First-principles data

We ran DFT-r2SCAN on HfLi2O3 (space group C2/c) and found that its bulk modulus K is 115 GPa.

We ran r2SCAN+rVV10 on Cs2Pd2Sn (space group R-3m) and found that its enthalpy of formation is -0.32 eV atom⁻¹.